Simulation summary

formula, system, method, remark, quadrupolar coupling C_Q(²H) [MHz], EFG asymmetry parameter η
amorphous InGaZnO4, "H atom (of a hydroxyl; nearest O at 1.003 and 1.57 Å; its O has Ga at 1.89 Å (which has 4 O), Ga at 1.92 Å (4 O)) at interstitial H (charge -1; as a hydroxyl; nearest metals Ga at 2.3 Å, In at 2.4 Å, Ga at 2.4 Å, Ga at 2.6 Å and In at 3.0 Å)", DFT-r2SCAN, "such values missed their lab check, which had only other elements; a learned potential made the glass; metals trap two of the electrons, and in HSE06 such forms are almost never as stable as charge +1; includes a lasting rearrangement of the glass", 0.178, 0.10